Computed values

## Sn3Ge2Si3 in P3m1, neutral Ge interstitial, 32-atom cell
HSE06 results
calculated gap between filled and empty levels: 0.000 eV

## triclinic Ga₅InSb₆ in P1, Pb substitutional on In (Pb_In), 1/4 substitution
PET-OMat-S (machine-learned potential) results
substitution energy: 0.76 eV

## cubic AlTi₂W(110) surface in Fm3̄m, 8.9 Å slab
HSE06 results
remark: doubtful: it includes the strain energy of another functional's geometry
surface energy: 2.42 J/m²

## HfCoNiIn in F-43m
PBEsol+DMFT results
largest lasting moment of a d shell in the paramagnet: 0.630 μB
largest instantaneous moment of a d shell: 1.495 μB
mass enhancement of the quasiparticles: 1.881

## orthorhombic Ge₃Si₄Sn in Pmm2, neutral vacant Ge site (Vac_Ge) (site 1 of 2), 32-atom supercell, elemental reference states
PBEsol results
defect formation energy: 1.87 eV

## Ti4Pt4GeSi3 in R3m, neutral Ti vacancy (site 1 of 4), 36-atom cell, from the pure elements
PBEsol results
remark: doubtful
defect formation energy: 4.36 eV

## orthorhombic Cr₂V₃W₃ in Fmmm
r2SCAN results
density of states within about 0.4 eV of the Fermi level: 0.747 states/eV per atom

## Sc2Te3 in C2/c
HSE06 results
calculated smallest direct gap: 0.991 eV

## orthorhombic PdPtRhSn in Pmmm, neutral Sn-on-Rh antisite (Sn_Rh), 32-atom simulation cell
N12 results
density of states within about 0.4 eV of the Fermi level: 0.614 states/eV per atom

## rhombohedral InSbSn(112̄0) surface in R3m, 4.2 Å slab
PBEsol results
surface energy: 0.42 J/m²

## orthorhombic Ag₂CaSe₄Te(110) surface in Imma, 8.5 Å slab
HSE06 results
ionization potential: 5.07 eV

## MgHgZn2Te4 in R3m, In substituting for Zn (site 2 of 2), 1 in 8
HSE06 results
remark: doubtful
calculated widest gap near the Fermi level: 0.855 eV

## cubic FeGaRhZr in F4̄3m, neutral vacant Fe site (Vac_Fe), 32-atom supercell, elemental reference states
r2SCAN results
defect formation energy: -0.18 eV

## trigonal GeNi₃PdSi in P3m1, Au substitutional on Pd (Au_Pd), 1/6 substitution
rev-vdW-DF2 results
density of states within about 0.4 eV of the Fermi level: 0.502 states/eV per atom

## Cu2Al3 in P-3m1, Cd substituting for Cu, 1 in 12
PBEsol results
density of states within about 0.4 eV of the Fermi level: 0.295 states/eV per atom

## rhombohedral Hg₄MgTe₅(010) surface in R3m, 9.2 Å slab
r2SCAN results
mean distance to the nearest neighbour: 2.763 Å
distance between the film's outermost nuclei: 7.584 Å
shortest distance between two atoms: 2.754 Å

## tetragonal AsB₂P in P4̄m2
PBEsol results
onset of strong absorption (10 per μm): 3.391 eV
reflectance at 589 nm: 29.69 %
refractive index at 589 nm: 3.394
extinction coefficient at 589 nm: 0.029
refractive index at 193 nm: 2.355
extinction coefficient at 193 nm: 3.671

## monoclinic AlBTa in C2/c, C substitutional on B (C_B), 1/10 substitution
r2SCAN+SOC results
remark: doubtful: it includes the strain energy of another functional's geometry
substitution energy: 1.87 eV

## foordite Nb₂O₆Sn
DSH results
calculated widest gap near the Fermi level: 2.950 eV
calculated gap between filled and empty levels: 2.950 eV
measured: optical gap = 2.3 eV (powder, diffuse reflectance)

## HfTa4C5 in I4/m
PBEsol results
energy of formation: -0.77 eV per atom

## K4LiAg3Se4 in I-42m
LDA results
energy of mixing from KAgSe and KLiSe in the P4/nmm structure: -5.823 meV/atom

## orthorhombic AlAs₇In₇P in Pmm2, neutral In-on-As antisite (In_As) (site 7 of 7), 32-atom simulation cell
HSE06 results
remark: doubtful: a missing or small moment may come from starting with too little spin, or none
net spin moment of the cell: 0.000 μB
largest spin moment on one atom: 0.000 μB

## cubic CuNiZnZr in F4̄3m, Pt substitutional on Ni (Pt_Ni), 1/8 substitution
TM results
remark: doubtful: it includes the strain energy of another functional's geometry
substitution energy: -0.83 eV

## 4H-AgI in P63mc, sheet, 2 layers
optPBE-vdW results
ionization potential: 5.85 eV

## hexagonal Ca₂Mg₆Y(101̄0) surface in P6/mmm, 7.9 Å slab
HSE06 results
remark: doubtful
density of states within about 0.2 eV of the Fermi level: 0.774 states/eV per atom

## orthorhombic Mg₂PbSe₂Sn₂Te₃ in Immm
TASK results
calculated band gap: 0.95 eV

## AuIn, (001) film, ~13 Å thick, outermost In replaced by Ag
HISS+SOC results
calculated band gap: 0.00 eV

## tetragonal Al₄Ir₅Ta in P4/mmm, Ti substitutional on Ta (Ti_Ta), 1/4 substitution
HSE06 results
remark: doubtful
density of states within about 0.4 eV of the Fermi level: 0.165 states/eV per atom

## CoPd2Ni in R3m, (11-20) surface, 5.3 Å film
LDA results
remark: doubtful: it includes the strain energy of another functional's geometry
surface energy: 2.52 J/m²

## tetragonal Cd₅MgTe₆ in P4̄m2, As substitutional on Te (As_Te) (site 1 of 3), 1/12 substitution
HSE06 results
remark: doubtful
net spin moment of the cell: 0.000 μB
largest spin moment on one atom: 0.000 μB

## trigonal Br₆GeScTl(112̄0) surface in P312, 10.5 Å slab
r2SCAN results
calculated smallest direct gap: 2.923 eV

## cubic Ba₂O₆PdY in Fm3̄m
r2SCAN+SOC results
remark: doubtful: the average over energy may be far from the value at the Fermi level itself, and can even change the other way
density of states within about 0.4 eV of the Fermi level: 0.766 states/eV per atom